Computed values

| Formula | Symmetry | System | experiment | Method | Remark | Electron affinity [eV] |
|---|---|---|---|---|---|---|
| InGa2N3 | Cmc21 | (110) surface, 9.9 Å film | - | SCAN | - | 4.33 |
| (11-20)-oriented AgGaNBr surface | #160 | slab thickness = 8.3 Å | - | HSE06 | - | 5.26 |
| (010)-oriented In2GaAlN4 surface | #8 | slab thickness = 8.4 Å | - | PBE+D4 | - | 4.55 |
| lead selenide (PbSe) | #63 | ultrathin sheet, 3-layer slab | PbSe (Fm-3m): electron affinity = 4.2 eV | HSE06@PBE | - | 3.33 |
| InGaN2 | R3m | (11-20) surface, 8.5 Å film | - | PBE | - | 4.63 |
| magnesium metagermanate (MgGeO3) | #12 | (001) surface plane, slab thickness = 12.5 Å | - | PBEsol | - | 3.89 |
| CsLiCrO4 | F-43m | (110) surface, 5.8 Å film | - | PBE | doubtful | 2.55 |
| Al2SeS | P63mc | sheet, 1 layer | - | r2SCAN+rVV10 | - | 3.94 |
| BiScSTe2 | - | ultrathin sheet | - | PBEsol | doubtful | 4.96 |
| (10-10)-oriented YAl2N3 surface | #164 | slab thickness = 13.4 Å | - | BLYP | - | 1.79 |
| AlSe | C2/m | sheet, 5 layers | - | rev-vdW-DF2 | - | 3.80 |
| InGaSe2 | #156 | ultrathin sheet, 3-layer slab | - | LDA | doubtful | 4.61 |